Computed values

amorphous Al2O3 with 7.2×10¹⁴ OH/cm², reaction [C4H12NSi]* + Mo(cht)(CO)3 → [C4H12NSi]Mo(cht)(CO)2* + CO (Mo(cht)(CO)3 = tricarbonyl(cycloheptatriene)molybdenum) at a full inhibitor layer of bis(dimethylamino)dimethylsilane (bound by SiMe2(NMe2)2 + H* → SiC4H12N* + C2H7N; 1.8 per nm²), 1.11 nm² cell
functional: r²SCAN+rVV10
remark: a spectator ligand has slipped on or left its metal; an unconfirmed saddle; one patch of a glass that a learned potential made; the slab has a lower form
reacting Mo-N distance at the transition state: 2.35 Å
reacting Mo-C distance at the transition state: 2.96 Å

reaction SiCl2OCH(CH2N(CH3)2)(CH3)* → dmap* + SiCl2* on Ni/Si-terminated NiSi(010) (axes b < a < c), dmap: 1-dimethylamino-2-propoxide
functional: harmonic transition-state theory on RPBE//rev-vdW-DF2
remark: the surface itself rearranges
log10 of the forward rate constant in s⁻¹ at 200 °C: 4.8
log10 of the forward rate constant in s⁻¹ at 300 °C: 6.3
log10 of the forward rate constant in s⁻¹ at 400 °C: 7.4

SiO2(101) (α-cristobalite, single SiOH: 4.9 nm⁻²), surface O atom (bonded to Si, and to Hf of the adsorbate; 0.3 Å below the adsorbate-free surface's top heavy atom) beside the adsorbed product of the step O-HfBr3* + NH3 → O-HfBr2(NH2)* + HBr (earlier: HfBr4 binds at O-H and loses Br as HBr), coverage 0.61 per nm²
functional: r²SCAN+rVV10
remark: the product may have lower forms
internuclear distance of the oxygen-silicon bond: 1.61 Å
r(O_surf–Hf_ads): 1.93 Å

(100) AgCl, reaction Ag* + Cl* + CH4(g) → Ag vacancy + Ag(CH3)(g) + HCl(g) at a top Ag atom (originally bonded to 4 Cl), 1.81 nm² cell
functional: RPBE//r²SCAN+rVV10
remark: r2SCAN+rVV10 missed its lab check on which materials etch; the whole slab distorted, so it may not be the real surface
overall reaction energy, normalised to the number of atoms removed: 2.33 eV

bare (-111) surface of the monoclinic polymorph of ZrO2, ordered monolayer of the phosphonic acid C11H25O3P (R-PO(OH)2 → RPO3H* + H*, R = undecyl, H* on a surface anion), 4.51 molecules per nm², 2 per cell
functional: r²SCAN+rVV10 on rev-vdW-DF2 geometries
remark: this kind of calculation missed its lab check; such changes were mostly too negative; a proton has passed between the heads, so the equation gives their average form
vacuum level shift ΔE_vac on coating, excluding band bending: -0.76 eV

Si/Ti-terminated (131) surface of C54-structured TiSi2 containing one B-on-Si point defect at a depth of 4.6 Å, axes a < b < c
functional: rev-vdW-DF2
h_B above the clean-surface top atomic plane: -4.60 Å
B displacement from the ideal lattice site: 0.04 Å
closest boron–silicon contact distance: 2.31 Å
closest boron–titanium contact distance: 2.48 Å
B Bader charge: -0.84 e
greatest distance moved by a host atom: 0.22 Å

gaseous ScH2, name: scandium dihydride
functional: ωB97X-D3(BJ)
Hirshfeld charge on Sc: 0.49 e
Hirshfeld charge on each H atom: -0.25 e
Hirshfeld spin density on Sc: 1.00
Hirshfeld spin on each H: 0.00

gaseous Hf(CH2SiMe3)Cl3⁻, doublet, anion of: trichloro(trimethylsilylmethyl)hafnium
functional: ωB97X-D3(BJ)
ZPE correction: 3.803 eV

non-crystalline In-Ga oxide of metal composition In:Ga = 1:1, In atom (neighbours O at 2.05, 2.05, 2.08 and 2.25 Å; nearest metal Ga at 3.03 Å; 1.97 Å from the defect) with the most spin in its sphere at an O vacancy (charge +1; the missing O was bonded to 3 In; nearest metals In at 2.0 Å, In at 2.0 Å, In at 2.4 Å, Ga at 3.2 Å and In at 3.5 Å)
functional: r2SCAN meta-GGA
remark: a learned potential made the glass; this form is never the stable one in HSE06
atomic s spin population ρs in the PAW sphere: 0.064 electrons
spin-up minus spin-down p occupancy of the atom's PAW sphere: 0.052 electrons
d-projected spin population within the atomic PAW sphere: 0.011 electrons

adsorbed SF6 on an unsupported MoS2 monolayer, coverage 0.72 per nm², intact
functional: r²SCAN+rVV10
E_def,surf: 0.00 eV
deformation energy of the adsorbate: 0.00 eV
interaction energy between the distorted adsorbate and distorted surface: -0.22 eV
nonlocal vdW term of the adsorption energy: -0.18 eV

cubic CoSi2 (Fm-3m), unsupported 1.23-nm-thick nanosheet with (111) faces, made, 12 atomic layers, both faces Si-terminated and cut 0.77 Å above the next Co layer, with 8.2 F atoms/nm² adsorbed in an ordered layer on the top face, 300 K, current along [10-1]
functional: r2SCAN meta-GGA
remark: not checked against measurements
conductance per unit width in the ballistic limit (Fermi energy shifted by -0.2 eV): 12.0 G₀/nm
conductance per unit width in the ballistic limit (Fermi energy shifted by -0.1 eV): 12.1 G₀/nm
conductance per unit width in the ballistic limit (Fermi energy shifted by +0.1 eV): 9.96 G₀/nm
conductance per unit width in the ballistic limit (Fermi energy shifted by +0.2 eV): 8.72 G₀/nm

one Li atom on free-standing monolayer h-BN with a four-atom hole (one N and its three neighbours) whose 6 rim atoms each carry one H
functional: rev-vdW-DF2 on r²SCAN+rVV10 geometries
remark: the same calculation in r2SCAN+rVV10 missed its lab check
E_bind at the most favourable binding site, free-atom reference, positive when bound: 0.33 eV
energy at the penetration transition state, referenced to the free atom: 0.16 eV
relative energy of the deepest site (zero: adatom on pristine sheet): -0.16 eV
energy change from an adatom on the pristine sheet to the transition state for crossing the sheet: 0.34 eV

reduced-density amorphous InGaZnO4 (ρ = 5.53 g cm⁻³), Zn atom (bonded to 4 O; 2.44 Å from the defect) at an O vacancy holding one H (charge +1; as H on metal; the missing O was bonded to 1 Ga and 2 Zn; nearest metals Ga at 1.7 Å, Zn at 1.8 Å, Zn at 2.4 Å, Zn at 3.3 Å and Zn at 3.4 Å)
functional: LAK on r²SCAN geometries
remark: such values missed their lab check; a learned potential made the glass
nuclear quadrupole coupling constant C_Q of ⁶⁷Zn: 27.8 MHz

SiH2(NHtBu)2 adsorbed on amorphous Si3N4 with 4.3 NH2 and 4.3 NH per nm², coverage 0.43 per nm², intact
functional: RPBE-D3//r²SCAN+rVV10
remark: not checked against measurements; one small patch, and a learned potential made the glass; the surface is metastable, as it has a lower form
binding energy to the surface (negative if bound): -0.93 eV

an extra Rh atom in amorphous Pd80Si20, relaxed from the largest voids, mean over sites
functional: r2SCAN meta-GGA
remark: not checked against measurements; a learned potential made the glass
solution energy with bulk rhodium as the reference state: 0.63 eV
solution energy at the transition state of the lowest-barrier hop (bulk Rh reference): 1.58 eV

Si–Si bond cleavage by water in the Si cluster model SiH2(OH)-Si(OH)3 in the aqueous phase, 3 further explicit waters, in pure water, associative path
functional: DLPNO-CCSD(T)/CBS//B3LYP-D4 plus ωB97M-V/SMD solvation
remark: this method missed its lab check
maximum Gibbs energy rise from the reactants or any minimum to a later transition state at 25 °C: 130.1 kJ/mol
per-bond log10 TST rate (rate in s⁻¹) in water alone at T = 25 °C: -10.0

Cp adsorbed on Al/Rh-terminated RhAl(110)
functional: r²SCAN+rVV10//rev-vdW-DF2
remark: the same calculation in rev-vdW-DF2 missed its lab check
E_form using CH4 gas and H2 gas as references: 5.49 eV

substitutional N at the O site in a-InGaZnO with In:Ga:Zn = 4:1:1, mean over sites
functional: HSE06 hybrid DFT
remark: a learned potential made the glass; not checked against measurements, and a related check on crystals missed; only 7 of 14 sites gave a value; the sites that gave a value needn't be typical
V_O filling energy per ½N2 (charge 0 vacant, -1 occupied, εF at the CBM, negative if energy is released): 1.06 eV

interstitial hydrogen in amorphous indium zinc oxide (In:Zn = 1:3), charge -1, with H bonded to Zn at 1.71 Å, Zn at 1.72 Å, and 2.33 Å from the nearest O
functional: r2SCAN meta-GGA
remark: a learned potential made the glass; this method's wavenumbers just missed their lab check
highest harmonic vibrational frequency of H: 1550 cm-1
Bader charge on H: -0.45 e

wurtzite Al0.75Sc0.25N with substitutional Zn on 6.25% of cations, charge-compensated by N vacancies on 2.08% of the N sublattice, stress-free, one quasi-random Al33Sc12Zn3N47 cell
functional: r2SCAN meta-GGA
low-frequency dielectric constant for E ⊥ c, clamped cell: 9.21
clamped static relative permittivity along the c axis: 11.71

gas-phase dissociative ionization e⁻ + FeCp → Fe + Cp⁺ + 2 e⁻
functional: PBE0-D3(BJ)//ωB97X-D3(BJ)
remark: not checked against measurements; a ground state's spin is unsure
thermochemical threshold Eth(0 K): 10.92 eV

reaction of adsorbed Ru(CH3CH(CH2)CH3)Cl3 with adsorbed H to give adsorbed RuCl3 and CH3CH(CH3)CH3 on Al-terminated RuAl(100)
functional: rev-vdW-DF2
remark: this method puts whole depositions too far uphill; a bond is so stretched that an adsorbate may be little more than its pieces
energy change of the surface reaction, each species adsorbed on its own: 0.21 eV

reactant-side complex (gas-phase oxidative addition, RhCl(CO)2 + N2H4 → Rh(NH2)2Cl(CO)2), singlet
functional: PBE0-D3(BJ)//ωB97X-D3(BJ)
remark: not checked against measurements
H_rel (298 K, separated reactants as zero): -157.4 kJ/mol

tetragonal-phase (P4mm) PbTiO3(001) with RuO2-terminated SrRuO3(001) top and bottom contacts shorted together, 17 cation planes thick, ending in PbO, at -3% biaxial strain, cubic perovskite SrRuO3 strained to fit the film, abrupt single-domain model, at the interface that the polarization points toward
functional: r²SCAN+rVV10
remark: not checked against measurements
interfacial O–Ru contact density (O in the film, Ru in the electrode): 7.1 per nm²
shortest O(film)–Ru(electrode) distance: 2.36 Å
avg. contact length, film O to electrode Ru: 2.36 Å
interfacial Pb–O contact density (Pb in the film, O in the electrode): 28.3 per nm²
shortest Pb(film)–O(electrode) distance: 2.49 Å
avg. contact length, film Pb to electrode O: 2.49 Å